A Ga atom (bonded to 4 O at 1.83 to 1.90 Å) (the higher in coupling of 2 such) in low-density non-crystalline InGaZnO$_4$ (mass density 5.53 g/cm³) (defect-free quenched configuration #5) was studied in LAK on r²SCAN geometries (remark: such values missed their lab check; a learned potential made the glass; the sign means little, as η is near 1), where its nuclear quadrupole coupling constant C_Q of ⁷¹Ga equals -10.2 MHz.